Calculated properties

- gaseous MoCl4(OiPr), name: tetrachloro(isopropoxo)molybdenum: ωB97X-D3(BJ) widest angle at molybdenum between Mo–Cl and Mo–O bonds 119 deg